Computed values

[PET-OMat-S (machine-learned potential)] Au₄Zn₃ (I4/mmm): formation energy from the elements = -0.17 eV per atom
[mBEEF] Ti₃Pt₃Ge₂C (I-4m2): formation energy from the elements = -0.52 eV per atom